Simulation summary

| Formula | System | Theory | Remark | Defect-induced band shift in cation layer 1 with respect to the Fermi level [eV] | Defect-induced band shift in cation layer 2 with respect to the Fermi level [eV] | Defect-induced band shift in cation layer 3 with respect to the Fermi level [eV] | Defect-induced band shift in cation layer 4 with respect to the Fermi level [eV] | Defect-induced band shift in cation layer 5 with respect to the Fermi level [eV] | Defect-induced band shift in cation layer 6 with respect to the Fermi level [eV] |
|---|---|---|---|---|---|---|---|---|---|
| shorted FeCAP made of (001)-oriented Pca21 Hf0.5Zr0.5O2 and Hf(0001) electrodes | 8 cation planes thick, ordered alloy, hcp Hf strained to fit the film, abrupt single-domain model, polarization counted from cubic fluorite, polarized from bottom to top, with one O moved from the film's outermost layer into the electrode at the top interface, one per 79 Å², neutral cell, planes counted from the interface that the polarization points away from | r2SCAN+rVV10 | not checked against measurements; the electrode is strained by up to 5.1% | -0.02 | -0.06 | -0.10 | -0.13 | -0.16 | -0.18 |
| w-Al0.67Sc0.33N(0001) capacitor (Al(111) electrodes, shorted, V = 0) | 8 cation planes thick, ordered alloy with zigzag chains of the rarer cation, fcc Al strained to fit the film, abrupt single-domain model, polarized from bottom to top, with one N vacancy in the layer of cation plane 7 from the bottom, one per 55 Å², neutral cell, planes counted from the interface that the polarization points away from | r2SCAN+rVV10 | not checked against measurements; an electrode reconstructed | -0.06 | -0.14 | -0.25 | -0.39 | -0.49 | -0.54 |